Relaxed structures from a DFT study of the reaction Al-N-H* + Si2Cl6 → Al-N-Si(SiCl3)Cl2* + HCl (next cycle's ligand exchange; following N-H* + AlMe3 → N-AlMe2* + CH4 and then N-AlMe2* + NH3 → N-AlMe(NH2)* + CH4 and then N-AlMe(NH2)* + NH3 → N-Al(NH2)2* + CH4; the grafted Al is bonded to one N and two NH2 of the surface; SiCl3 = trichlorosilyl) on β-Si3N4(0001) with 6.0 NH2 and 6.0 NH per nm²

They can include metastable forms, forms that only their symmetry keeps from distorting, and reference structures, such as a clean host or a free molecule. Many lattices were held, and may come from another functional. Learned potentials proposed many of the starting structures, and made any amorphous part.

A slab (1 Al, 6 Cl, 48 H, 71 N and 47 Si atoms), relaxed in r2SCAN+rVV10 with the first 60 atoms held:
173
Lattice="13.1581 0 0 -6.5791 11.3953 0 0 0 27.5" pbc="T T F"
H 10.907 0.976 6
H 6.859 1.361 6
H 1.971 1.461 6
H 4.328 4.775 6
H 0.28 5.159 6
H 8.55 5.26 6
H -2.251 8.573 6
H 6.859 8.958 6
H 1.971 9.058 6
H 4.546 1.866 6.36
H -0.657 2.727 6.36
H 9.268 3.005 6.359
H -2.033 5.664 6.36
H 5.922 6.525 6.36
H 2.69 6.803 6.359
H 4.546 9.463 6.36
H -0.657 10.323 6.36
H -3.89 10.602 6.359
N 8.772 0 7.197
Si 10.487 0.212 7.197
Si 7.731 1.378 7.197
Si 1.52 2.207 7.197
N -0.203 2.392 7.197
N 4.609 2.426 7.197
N 8.752 2.779 7.197
N 2.193 3.798 7.197
Si 3.908 4.011 7.197
Si 1.152 5.177 7.197
Si 8.099 6.006 7.197
N -1.97 6.225 7.197
N 6.376 6.19 7.197
N 2.173 6.577 7.197
N -4.386 7.597 7.197
Si -2.672 7.809 7.197
Si 7.731 8.975 7.197
Si 1.52 9.804 7.197
N -0.203 9.989 7.197
N 4.609 10.023 7.197
N -4.406 10.375 7.197
N 4.386 0 8.649
N 10.985 1.02 8.649
N 1.97 1.372 8.649
N 6.782 1.406 8.649
Si 5.059 1.591 8.649
Si -1.152 2.42 8.649
Si 9.251 3.586 8.649
N -2.193 3.798 8.649
N 4.406 4.818 8.649
N 0.203 5.205 8.649
N 8.549 5.171 8.649
Si -1.52 5.39 8.649
Si 5.427 6.218 8.649
Si 2.672 7.384 8.649
N 4.386 7.597 8.649
N -2.173 8.617 8.649
N 1.97 8.969 8.649
N 6.782 9.003 8.649
Si 5.059 9.188 8.649
Si -1.152 10.017 8.649
Si -3.908 11.183 8.649
N 8.776 0.003 10.122
Si 10.498 0.203 10.099
Si 7.743 1.393 10.096
Si 1.507 2.206 10.101
N -0.217 2.401 10.09
N 4.611 2.406 10.088
N 8.758 2.801 10.098
N 2.189 3.797 10.124
Si 3.911 3.996 10.105
Si 1.156 5.185 10.103
Si 8.086 6.012 10.102
N -1.963 6.214 10.096
N 6.362 6.192 10.096
N 2.18 6.587 10.092
N -4.389 7.605 10.14
Si -2.666 7.799 10.106
Si 7.73 8.991 10.103
Si 1.51 9.81 10.089
N -0.216 9.975 10.099
N 4.612 10.009 10.101
N -4.402 10.389 10.097
N 11 1.013 11.542
N 6.797 1.409 11.54
Si 5.077 1.556 11.532
Si 2.677 7.394 11.542
N 1.976 8.976 11.537
N 1.952 1.369 11.553
Si -1.159 2.42 11.551
Si 9.245 3.621 11.554
N 4.406 4.79 11.562
N 0.221 5.245 11.564
N 8.539 5.199 11.562
Si -1.502 5.399 11.565
Si 5.409 6.195 11.55
N 4.386 7.594 11.64
N -2.17 8.588 11.572
N 6.776 9.021 11.556
Si 5.047 9.203 11.586
Si -1.147 9.98 11.57
Si -3.911 11.194 11.559
N -2.185 11.362 11.646
N -2.192 3.809 11.655
N 4.549 2.391 12.899
N -0.14 2.454 12.926
N 8.722 2.757 12.933
N 6.414 6.22 12.925
N -4.421 10.324 12.947
Si 10.504 0.223 13.006
Si 7.709 1.381 13.013
Si 1.557 2.224 13.015
Si 3.928 3.964 13.034
Si 1.167 5.17 13.021
Si 8.095 6.007 13.035
N -2.036 6.255 12.95
N 2.196 6.544 12.953
Si -2.699 7.827 13.039
Si 7.705 8.964 12.998
Si 1.59 9.852 12.965
N -0.116 9.985 12.957
N 4.531 10.025 12.986
N 8.789 0.04 13.148
N 2.21 3.815 13.142
N 8.742 7.606 13.219
H 4.143 1.766 13.594
H 9.446 2.78 13.645
H -0.435 3.193 13.57
H -2.431 5.611 13.636
H 2.965 6.54 13.626
H -3.653 10.257 13.619
H -0.439 10.706 13.612
H 5.889 6.512 13.745
N 11.026 1.049 14.427
N 6.693 1.267 14.389
N 2.127 1.422 14.422
H 11.876 1.594 14.372
N 0.166 5.091 14.423
N -2.267 8.749 14.43
N 2.241 9.03 14.416
H 5.967 1.954 14.531
N 4.519 4.498 14.542
N 8.632 5.183 14.452
H 1.903 8.066 14.46
N 6.654 9.138 14.454
H 1.875 0.47 14.63
H 8.29 4.248 14.629
H 5.526 4.385 14.609
H -0.502 5.836 14.571
H -1.293 8.985 14.563
Al 4.327 9.068 14.571
H 6.664 10.142 14.643
H 4.315 5.451 14.839
H 10.347 1.418 15.079
H 2.265 1.987 15.249
N 4.454 7.335 15.156
H 7.138 8.702 15.24
H 1.875 9.51 15.24
H 7.135 0.995 15.257
H 0.653 4.857 15.279
H 8.659 5.733 15.3
H -2.698 8.463 15.299
H 5.318 7.123 15.65
H 3.73 7.151 15.848
H 4.624 11.082 15.91
N 4.44 10.121 16.245
H 5.327 9.8 16.632
Cl 8.849 0.479 16.805
Cl 2.577 8.296 17.639
Si 3.364 10.27 17.807
Cl 5.138 10.515 18.97
Cl 0 10.446 19.206
Si 1.993 10.652 19.698
Cl 8.813 1.145 20.459
Cl 2.371 9.325 21.21

A slab (1 Al, 6 Cl, 48 H, 71 N and 47 Si atoms), relaxed in r2SCAN+rVV10 with the first 60 atoms held:
173
Lattice="13.1581 0 0 -6.5791 11.3953 0 0 0 27.5" pbc="T T F"
H 10.907 0.976 6
H 6.859 1.361 6
H 1.971 1.461 6
H 4.328 4.775 6
H 0.28 5.159 6
H 8.55 5.26 6
H -2.251 8.573 6
H 6.859 8.958 6
H 1.971 9.058 6
H 4.546 1.866 6.36
H -0.657 2.727 6.36
H 9.268 3.005 6.359
H -2.033 5.664 6.36
H 5.922 6.525 6.36
H 2.69 6.803 6.359
H 4.546 9.463 6.36
H -0.657 10.323 6.36
H -3.89 10.602 6.359
N 8.772 0 7.197
Si 10.487 0.212 7.197
Si 7.731 1.378 7.197
Si 1.52 2.207 7.197
N -0.203 2.392 7.197
N 4.609 2.426 7.197
N 8.752 2.779 7.197
N 2.193 3.798 7.197
Si 3.908 4.011 7.197
Si 1.152 5.177 7.197
Si 8.099 6.006 7.197
N -1.97 6.225 7.197
N 6.376 6.19 7.197
N 2.173 6.577 7.197
N -4.386 7.597 7.197
Si -2.672 7.809 7.197
Si 7.731 8.975 7.197
Si 1.52 9.804 7.197
N -0.203 9.989 7.197
N 4.609 10.023 7.197
N -4.406 10.375 7.197
N 4.386 0 8.649
N 10.985 1.02 8.649
N 1.97 1.372 8.649
N 6.782 1.406 8.649
Si 5.059 1.591 8.649
Si -1.152 2.42 8.649
Si 9.251 3.586 8.649
N -2.193 3.798 8.649
N 4.406 4.818 8.649
N 0.203 5.205 8.649
N 8.549 5.171 8.649
Si -1.52 5.39 8.649
Si 5.427 6.218 8.649
Si 2.672 7.384 8.649
N 4.386 7.597 8.649
N -2.173 8.617 8.649
N 1.97 8.969 8.649
N 6.782 9.003 8.649
Si 5.059 9.188 8.649
Si -1.152 10.017 8.649
Si -3.908 11.183 8.649
N 8.773 0.003 10.118
Si 10.496 0.202 10.095
Si 7.743 1.394 10.095
Si 1.508 2.207 10.102
N -0.214 2.401 10.089
N 4.61 2.406 10.091
N 8.757 2.801 10.097
N 2.191 3.797 10.126
Si 3.912 3.997 10.105
Si 1.158 5.186 10.102
Si 8.086 6.01 10.103
N -1.96 6.214 10.097
N 6.361 6.192 10.097
N 2.183 6.588 10.094
N -4.387 7.602 10.137
Si -2.665 7.798 10.104
Si 7.731 8.988 10.101
Si 1.51 9.81 10.091
N -0.217 9.977 10.099
N 4.613 10.01 10.102
N -4.402 10.388 10.098
N 10.989 1.021 11.529
N 6.792 1.408 11.538
Si 5.074 1.56 11.538
Si -1.159 2.417 11.548
Si 2.678 7.398 11.546
N 1.977 8.977 11.538
N 1.957 1.372 11.555
Si 9.246 3.613 11.559
N -2.19 3.808 11.649
N 4.408 4.794 11.562
N 0.223 5.239 11.563
N 8.537 5.191 11.561
Si -1.5 5.394 11.562
Si 5.409 6.203 11.553
N 4.388 7.6 11.648
N -2.168 8.59 11.568
N 6.779 9.013 11.552
Si 5.051 9.212 11.595
Si -1.147 9.984 11.57
Si -3.914 11.193 11.562
N -2.189 11.365 11.654
N -0.141 2.434 12.922
N 4.562 2.404 12.913
N 8.732 2.755 12.943
N 6.419 6.224 12.929
Si 10.506 0.233 12.995
Si 7.72 1.381 12.998
Si 1.552 2.222 13.015
Si 3.926 3.975 13.032
Si 1.164 5.168 13.021
Si 8.104 6.003 13.03
N -2.023 6.252 12.95
N 2.188 6.544 12.951
Si -2.691 7.821 13.029
Si 7.709 8.951 12.991
Si 1.591 9.846 12.972
N -0.119 9.984 12.957
N 4.563 10.048 12.994
N -4.43 10.323 12.954
N 8.788 0.034 13.136
N 2.209 3.812 13.152
N 8.755 7.599 13.203
H 4.156 1.778 13.608
H 9.514 2.646 13.599
H -0.478 3.118 13.602
H -2.436 5.609 13.627
H 2.935 6.576 13.646
H -3.658 10.249 13.62
H -0.438 10.703 13.614
H 5.912 6.554 13.746
N 10.884 1.235 14.353
N 6.713 1.255 14.395
N 2.122 1.415 14.425
N 0.169 5.093 14.429
N 8.65 5.181 14.443
N -2.261 8.744 14.426
N 2.242 9.039 14.415
H 11.862 1.462 14.484
N 4.52 4.549 14.532
H 1.869 8.097 14.514
H -1.285 8.979 14.545
N 6.665 9.039 14.451
H 1.871 0.458 14.612
H 6.022 1.976 14.555
H 8.398 4.211 14.573
H 5.535 4.481 14.558
H -0.508 5.829 14.578
Al 4.436 9.146 14.63
H 4.299 5.508 14.812
H 6.723 9.997 14.797
H 10.485 0.844 15.201
H 7.227 1.047 15.24
H 7.079 8.466 15.184
H 1.993 9.588 15.238
H 2.238 1.971 15.261
H 0.652 4.839 15.28
H 8.652 5.705 15.307
N 4.374 7.393 15.258
H -2.681 8.432 15.291
H 5.166 7.137 15.842
H 3.561 7.223 15.846
N 4.391 10.243 16.125
H 5.024 11.019 16.272
H 4.359 9.73 17.001
Cl 8.972 2.054 17.209
Cl 5.054 2.845 17.26
Cl 0.598 10.623 17.34
Si 7.79 0.878 18.373
Si 5.896 2.102 18.948
Cl 4.568 0.904 19.921
Cl 8.819 0.289 20.022
Cl 6.444 3.635 20.171

A slab (1 Al, 6 Cl, 48 H, 71 N and 47 Si atoms), relaxed in r2SCAN+rVV10 with the first 60 atoms held:
173
Lattice="13.1581 0 0 -6.5791 11.3953 0 0 0 27.5" pbc="T T F"
H 10.907 0.976 6
H 6.859 1.361 6
H 1.971 1.461 6
H 4.328 4.775 6
H 0.28 5.159 6
H 8.55 5.26 6
H -2.251 8.573 6
H 6.859 8.958 6
H 1.971 9.058 6
H 4.546 1.866 6.36
H -0.657 2.727 6.36
H 9.268 3.005 6.359
H -2.033 5.664 6.36
H 5.922 6.525 6.36
H 2.69 6.803 6.359
H 4.546 9.463 6.36
H -0.657 10.323 6.36
H -3.89 10.602 6.359
N 8.772 0 7.197
Si 10.487 0.212 7.197
Si 7.731 1.378 7.197
Si 1.52 2.207 7.197
N -0.203 2.392 7.197
N 4.609 2.426 7.197
N 8.752 2.779 7.197
N 2.193 3.798 7.197
Si 3.908 4.011 7.197
Si 1.152 5.177 7.197
Si 8.099 6.006 7.197
N -1.97 6.225 7.197
N 6.376 6.19 7.197
N 2.173 6.577 7.197
N -4.386 7.597 7.197
Si -2.672 7.809 7.197
Si 7.731 8.975 7.197
Si 1.52 9.804 7.197
N -0.203 9.989 7.197
N 4.609 10.023 7.197
N -4.406 10.375 7.197
N 4.386 0 8.649
N 10.985 1.02 8.649
N 1.97 1.372 8.649
N 6.782 1.406 8.649
Si 5.059 1.591 8.649
Si -1.152 2.42 8.649
Si 9.251 3.586 8.649
N -2.193 3.798 8.649
N 4.406 4.818 8.649
N 0.203 5.205 8.649
N 8.549 5.171 8.649
Si -1.52 5.39 8.649
Si 5.427 6.218 8.649
Si 2.672 7.384 8.649
N 4.386 7.597 8.649
N -2.173 8.617 8.649
N 1.97 8.969 8.649
N 6.782 9.003 8.649
Si 5.059 9.188 8.649
Si -1.152 10.017 8.649
Si -3.908 11.183 8.649
N 8.769 0.001 10.124
Si 10.49 0.206 10.096
Si 7.74 1.394 10.102
Si 1.506 2.203 10.104
N -0.216 2.399 10.091
N 4.614 2.405 10.095
N 8.754 2.801 10.098
N 2.19 3.795 10.13
Si 3.911 3.992 10.101
Si 1.154 5.184 10.104
Si 8.089 6.01 10.106
N -1.964 6.215 10.094
N 6.36 6.191 10.096
N 2.185 6.582 10.089
N -4.386 7.602 10.136
Si -2.664 7.802 10.108
Si 7.736 8.989 10.097
Si 1.508 9.806 10.091
N -0.217 9.973 10.102
N 4.607 10.012 10.091
N -4.395 10.386 10.095
N 10.978 1.029 11.532
Si 5.081 1.563 11.548
Si -1.166 2.422 11.549
Si 5.412 6.199 11.549
Si 2.677 7.388 11.541
N 1.981 8.968 11.531
N 6.777 9.017 11.54
N 1.958 1.364 11.554
N 6.798 1.413 11.553
Si 9.241 3.614 11.561
N -2.197 3.81 11.647
N 4.404 4.794 11.558
N 0.209 5.234 11.558
N 8.531 5.191 11.566
Si -1.514 5.398 11.563
N -2.171 8.591 11.574
Si 5.053 9.216 11.571
Si -1.136 9.976 11.584
Si -3.899 11.189 11.558
N 4.391 7.598 11.671
N -2.174 11.366 11.661
N -0.155 2.422 12.926
N 4.56 2.418 12.92
N 8.734 2.755 12.946
N 6.413 6.194 12.929
N -2.047 6.257 12.944
N 2.199 6.504 12.933
N 4.549 10.061 12.95
N -4.409 10.32 12.943
Si 10.502 0.242 12.999
Si 7.72 1.382 13.023
Si 1.537 2.2 13.019
Si 3.894 3.979 13.006
Si 1.137 5.152 13.021
Si 8.107 6.004 13.044
Si -2.708 7.828 13.042
Si 7.702 8.973 12.986
Si 1.619 9.838 12.974
N -0.094 9.964 12.967
N 8.79 0.035 13.159
N 2.188 3.792 13.157
N 8.729 7.612 13.204
H 3.002 6.359 13.545
H 4.151 1.791 13.615
H 9.497 2.699 13.623
H -0.488 3.101 13.614
H -2.426 5.619 13.645
H -3.636 10.228 13.608
H -0.428 10.657 13.643
H 5.949 6.641 13.71
H 2.083 7.979 14.28
N 2.356 8.965 14.342
N 10.919 1.17 14.39
N 6.725 1.266 14.424
N 2.111 1.393 14.426
N 0.145 5.094 14.424
N -2.284 8.744 14.436
N 6.612 9.188 14.394
N 4.356 4.783 14.461
N 8.638 5.202 14.466
Al 4.469 9.112 14.542
H 6.638 10.202 14.536
H 1.907 0.417 14.572
H 11.88 1.43 14.556
H 6.036 1.986 14.588
H 8.361 4.242 14.612
H -0.512 5.851 14.56
H -1.307 8.931 14.613
H 5.35 4.818 14.658
H 10.429 0.961 15.248
H 1.978 9.259 15.247
H 7.203 1.019 15.281
H 2.089 1.918 15.29
H 3.875 4.439 15.287
H 0.643 4.909 15.287
H 8.595 5.739 15.324
H -2.766 8.487 15.289
H 7.023 8.799 15.257
H 3.995 6.675 15.381
H 5.554 7.01 15.511
N 4.638 7.453 15.507
N 4.417 9.862 16.317
H 3.589 10.357 16.643
H 5.206 10.426 16.625
Cl 2.239 7.943 17.186
Si 4.497 8.115 17.298
Cl 6.789 8.355 17.35
Cl 4.692 6.062 18.049
Cl 3.124 10.917 19.123
Si 4.184 9.134 19.423
Cl 5.881 9.708 20.42
Cl 3.078 8.022 20.724

A slab (1 Al, 6 Cl, 48 H, 71 N and 47 Si atoms), relaxed in r2SCAN+rVV10 with the first 60 atoms held:
173
Lattice="13.1581 0 0 -6.5791 11.3953 0 0 0 27.5" pbc="T T F"
H 10.907 0.976 6
H 6.859 1.361 6
H 1.971 1.461 6
H 4.328 4.775 6
H 0.28 5.159 6
H 8.55 5.26 6
H -2.251 8.573 6
H 6.859 8.958 6
H 1.971 9.058 6
H 4.546 1.866 6.36
H -0.657 2.727 6.36
H 9.268 3.005 6.359
H -2.033 5.664 6.36
H 5.922 6.525 6.36
H 2.69 6.803 6.359
H 4.546 9.463 6.36
H -0.657 10.323 6.36
H -3.89 10.602 6.359
N 8.772 0 7.197
Si 10.487 0.212 7.197
Si 7.731 1.378 7.197
Si 1.52 2.207 7.197
N -0.203 2.392 7.197
N 4.609 2.426 7.197
N 8.752 2.779 7.197
N 2.193 3.798 7.197
Si 3.908 4.011 7.197
Si 1.152 5.177 7.197
Si 8.099 6.006 7.197
N -1.97 6.225 7.197
N 6.376 6.19 7.197
N 2.173 6.577 7.197
N -4.386 7.597 7.197
Si -2.672 7.809 7.197
Si 7.731 8.975 7.197
Si 1.52 9.804 7.197
N -0.203 9.989 7.197
N 4.609 10.023 7.197
N -4.406 10.375 7.197
N 4.386 0 8.649
N 10.985 1.02 8.649
N 1.97 1.372 8.649
N 6.782 1.406 8.649
Si 5.059 1.591 8.649
Si -1.152 2.42 8.649
Si 9.251 3.586 8.649
N -2.193 3.798 8.649
N 4.406 4.818 8.649
N 0.203 5.205 8.649
N 8.549 5.171 8.649
Si -1.52 5.39 8.649
Si 5.427 6.218 8.649
Si 2.672 7.384 8.649
N 4.386 7.597 8.649
N -2.173 8.617 8.649
N 1.97 8.969 8.649
N 6.782 9.003 8.649
Si 5.059 9.188 8.649
Si -1.152 10.017 8.649
Si -3.908 11.183 8.649
N 8.772 -0.001 10.122
Si 10.492 0.204 10.094
Si 7.741 1.39 10.099
Si 1.506 2.204 10.102
N -0.217 2.4 10.09
N 4.616 2.406 10.095
N 8.751 2.801 10.096
N 2.192 3.795 10.13
Si 3.913 3.994 10.103
Si 1.156 5.185 10.101
Si 8.084 6.012 10.104
N -1.966 6.215 10.093
N 6.357 6.193 10.1
N 2.183 6.585 10.091
N -4.388 7.603 10.136
Si -2.665 7.801 10.107
Si 7.734 8.989 10.101
Si 1.511 9.805 10.095
N -0.215 9.97 10.102
N 4.612 10.013 10.094
N -4.394 10.385 10.094
N 10.975 1.031 11.527
N 6.8 1.402 11.55
Si 5.084 1.56 11.544
Si -1.17 2.421 11.545
Si 2.675 7.39 11.547
N 1.982 8.972 11.54
N 1.959 1.36 11.55
Si 9.233 3.62 11.552
N 4.404 4.795 11.563
N 0.208 5.229 11.551
N 8.527 5.198 11.565
Si -1.514 5.397 11.56
Si 5.41 6.203 11.561
N -2.17 8.589 11.573
N 6.782 9.018 11.552
Si 5.054 9.218 11.578
Si -1.133 9.973 11.582
Si -3.893 11.188 11.552
N 10.955 3.81 11.653
N 4.388 7.603 11.662
N -2.17 11.364 11.656
N -0.154 2.431 12.922
N 4.566 2.413 12.915
N 8.704 2.761 12.931
N -2.043 6.255 12.943
N 2.181 6.512 12.938
N -4.393 10.318 12.938
Si 10.497 0.243 12.996
Si 7.713 1.371 13.022
Si 1.54 2.197 13.011
Si 3.897 3.972 13.01
Si 1.139 5.148 13.011
Si 8.089 6.007 13.041
N 6.399 6.201 12.952
Si -2.705 7.825 13.04
Si 7.713 8.975 12.996
Si 1.616 9.826 12.993
N -0.098 9.955 12.969
N 4.57 10.073 12.959
N 8.788 0.03 13.157
N 2.189 3.789 13.151
N 8.734 7.607 13.21
H 4.174 1.788 13.618
H -0.447 3.169 13.57
H -2.431 5.612 13.633
H 2.97 6.398 13.574
H -3.617 10.23 13.599
H -0.442 10.637 13.65
H 9.41 2.831 13.655
H 5.923 6.647 13.741
N 10.959 1.096 14.419
N 6.741 1.266 14.435
N 2.111 1.388 14.418
H 11.838 1.595 14.426
N 0.117 5.045 14.395
H 2.07 8.014 14.412
N -2.283 8.736 14.44
N 2.348 8.997 14.388
N 6.67 9.22 14.435
N 4.341 4.739 14.481
N 8.639 5.186 14.456
Al 4.482 9.104 14.54
H 1.921 0.407 14.551
H 6.055 1.978 14.634
H 8.246 4.274 14.648
H -0.528 5.808 14.553
H -1.307 8.915 14.631
H 6.745 10.227 14.593
H 5.324 4.833 14.702
H 10.265 1.532 15.007
H 4.102 6.63 15.139
H 7.178 0.91 15.276
H 2.072 1.906 15.286
H 3.828 4.424 15.296
H 0.608 4.818 15.251
H 8.657 5.751 15.296
N 4.614 7.481 15.329
H -2.781 8.489 15.286
H 7.065 8.786 15.273
H 2.007 9.392 15.277
H 5.479 7.21 15.781
H 3.784 10.949 16.108
N 4.49 10.22 16.186
H 5.378 10.714 16.254
Cl 1.914 6.434 16.9
Cl 1.967 9.845 17.47
Cl 6.415 8.737 17.721
Si 4.237 9.284 17.717
Cl 4.882 5.589 18.002
Si 3.481 7.101 18.085
Cl 4.4 10.48 19.385
Cl 2.755 7.068 19.998

A slab (1 Al, 6 Cl, 48 H, 71 N and 47 Si atoms), relaxed in r2SCAN+rVV10 with the first 60 atoms held:
173
Lattice="13.1581 0 0 -6.5791 11.3953 0 0 0 27.5" pbc="T T F"
H 10.907 0.976 6
H 6.859 1.361 6
H 1.971 1.461 6
H 4.328 4.775 6
H 0.28 5.159 6
H 8.55 5.26 6
H -2.251 8.573 6
H 6.859 8.958 6
H 1.971 9.058 6
H 4.546 1.866 6.36
H -0.657 2.727 6.36
H 9.268 3.005 6.359
H -2.033 5.664 6.36
H 5.922 6.525 6.36
H 2.69 6.803 6.359
H 4.546 9.463 6.36
H -0.657 10.323 6.36
H -3.89 10.602 6.359
N 8.772 0 7.197
Si 10.487 0.212 7.197
Si 7.731 1.378 7.197
Si 1.52 2.207 7.197
N -0.203 2.392 7.197
N 4.609 2.426 7.197
N 8.752 2.779 7.197
N 2.193 3.798 7.197
Si 3.908 4.011 7.197
Si 1.152 5.177 7.197
Si 8.099 6.006 7.197
N -1.97 6.225 7.197
N 6.376 6.19 7.197
N 2.173 6.577 7.197
N -4.386 7.597 7.197
Si -2.672 7.809 7.197
Si 7.731 8.975 7.197
Si 1.52 9.804 7.197
N -0.203 9.989 7.197
N 4.609 10.023 7.197
N -4.406 10.375 7.197
N 4.386 0 8.649
N 10.985 1.02 8.649
N 1.97 1.372 8.649
N 6.782 1.406 8.649
Si 5.059 1.591 8.649
Si -1.152 2.42 8.649
Si 9.251 3.586 8.649
N -2.193 3.798 8.649
N 4.406 4.818 8.649
N 0.203 5.205 8.649
N 8.549 5.171 8.649
Si -1.52 5.39 8.649
Si 5.427 6.218 8.649
Si 2.672 7.384 8.649
N 4.386 7.597 8.649
N -2.173 8.617 8.649
N 1.97 8.969 8.649
N 6.782 9.003 8.649
Si 5.059 9.188 8.649
Si -1.152 10.017 8.649
Si -3.908 11.183 8.649
N 8.771 0.001 10.12
Si 10.494 0.204 10.096
Si 7.739 1.392 10.099
Si 1.508 2.204 10.104
N -0.212 2.401 10.087
N 4.61 2.405 10.094
N 8.757 2.795 10.091
N 2.194 3.797 10.133
Si 3.913 3.995 10.098
Si 1.157 5.186 10.103
Si 8.092 6.011 10.099
N -1.959 6.219 10.092
N 6.363 6.195 10.098
N 2.189 6.585 10.093
N -4.388 7.604 10.133
Si -2.665 7.801 10.105
Si 7.729 8.987 10.103
Si 1.508 9.809 10.09
N -0.219 9.981 10.101
N 4.607 10.006 10.1
N -4.408 10.391 10.103
N 10.994 1.023 11.526
N 6.788 1.408 11.545
Si 5.071 1.561 11.547
Si -1.158 2.421 11.545
N 8.551 5.186 11.541
Si 2.676 7.395 11.547
N 1.975 8.972 11.535
N 1.957 1.374 11.562
Si 9.252 3.606 11.551
N -2.188 3.81 11.64
N 4.413 4.803 11.55
N 0.218 5.238 11.559
Si -1.506 5.399 11.56
Si 5.426 6.206 11.558
N -2.176 8.6 11.565
N 6.77 9.001 11.551
Si 5.046 9.216 11.593
Si -1.15 9.989 11.574
Si -3.925 11.187 11.575
N 4.391 7.594 11.686
N -2.198 11.369 11.669
N 4.563 2.423 12.922
N -0.139 2.454 12.916
N 8.742 2.746 12.929
N 6.448 6.176 12.931
N -2.023 6.263 12.942
N 2.181 6.531 12.947
Si 10.506 0.249 13
Si 7.722 1.383 13.008
Si 1.547 2.222 13.022
Si 3.913 3.99 12.989
Si 1.14 5.162 13.024
Si 8.146 5.983 13.023
Si -2.695 7.83 13.03
Si 7.687 8.937 13
Si 1.593 9.854 12.966
N -0.117 9.985 12.955
N 4.551 10.053 12.983
N -4.46 10.32 12.97
N 8.789 0.036 13.126
N 2.21 3.815 13.17
N 8.748 7.599 13.19
H 4.144 1.801 13.616
H 9.518 2.64 13.594
H -0.48 3.132 13.6
H -2.447 5.625 13.621
H 2.975 6.418 13.57
H -3.682 10.232 13.631
H -0.441 10.689 13.625
H 6.021 6.544 13.77
N 10.888 1.251 14.349
N 6.738 1.262 14.422
N 2.122 1.418 14.432
H 11.862 1.506 14.438
N 4.45 4.784 14.446
N 0.149 5.096 14.424
N 8.766 5.159 14.393
H 1.841 8.073 14.411
N -2.284 8.754 14.426
N 2.236 9.015 14.394
H 8.499 4.192 14.518
N 6.6 8.996 14.46
H 1.872 0.454 14.59
H 6.052 1.985 14.591
H 5.444 4.67 14.63
H -0.547 5.817 14.552
H -1.311 8.976 14.579
Al 4.46 9.188 14.627
H 6.764 9.921 14.864
H 4.482 6.526 15.024
H 10.581 0.779 15.201
H 3.939 4.381 15.23
H 6.949 8.333 15.163
H 1.932 9.501 15.239
H 7.26 1.062 15.267
H 2.122 1.958 15.287
H 0.629 4.886 15.29
H 8.688 5.669 15.263
H -2.732 8.454 15.283
N 4.233 7.403 15.536
H 3.215 7.364 15.587
N 4.3 10.288 16.074
H 5.095 10.78 16.462
Cl 6.716 6.443 16.559
H 3.783 9.936 16.873
Cl 2.363 4.299 17.264
Si 4.685 7.115 17.276
Cl 5.461 3.478 17.77
Cl 2.602 7.779 17.857
Si 4.122 4.992 18.134
Cl 5.556 8.434 18.604
Cl 3.83 5.098 20.139
